SrSn3Ti4O12 in Amm2, -1.5% uniaxial deformation along [010], cell otherwise fixed by SG4 (remark: doubtful) → CBM effective mass 1.22 m₀